{"compound": "Sn7Be8NbAs16", "space_group": "No. 82", "method": "r2SCANh", "volume [Å³/atom]": 22.0}
{"compound": "SnIn4Se8", "space_group": "No. 81", "method": "r2SCAN+rVV10", "volume [Å³/atom]": 29.3}
{"compound": "Mn2C", "space_group": "Pnnm", "method": "DFT-r2SCAN", "volume [Å³/atom]": 10.6}
{"compound": "La3SbO7", "space_group": "No. 63", "method": "r2SCAN+rVV10", "volume [Å³/atom]": 14.9}
{"compound": "GdK3I3Br3", "space_group": "No. 146", "method": "r2SCAN+rVV10", "volume [Å³/atom]": 41.5}
{"compound": "ZrP2Se6", "space_group": "No. 146", "method": "r2SCAN+rVV10", "volume [Å³/atom]": 27.2}
{"compound": "Sm4Cs4Si4OS15", "space_group": "No. 1", "system": "spin polarization neglected", "method": "r2SCAN+rVV10", "volume [Å³/atom]": 26.4}
{"compound": "ThCr2Si2-type Co2LaP2", "space_group": "No. 139", "method": "DFT-r2SCAN", "volume [Å³/atom]": 15.9}
{"compound": "TiZrTe4", "space_group": "No. 10", "method": "r2SCAN+rVV10", "volume [Å³/atom]": 29.2}
{"compound": "SnNi2LaSb", "space_group": "No. 129", "method": "DFT-r2SCAN", "volume [Å³/atom]": 20.1}
{"compound": "RhNiSb6", "space_group": "No. 12", "method": "DFT-r2SCAN", "volume [Å³/atom]": 24.8}
{"compound": "perovskite GaPrO3", "method": "r2SCAN+rVV10", "volume [Å³/atom]": 11.6}